First-principles data

formula; symmetry; system; theory; WF [eV]
LiO3; Imm2; (010) surface, 7.5 Å film; optB88-vdW; 6.67
orthorhombic W2Mo; Cmcm, orthorhombic; (001) face, 8.9 Å slab; GGA-PBEsol; 4.85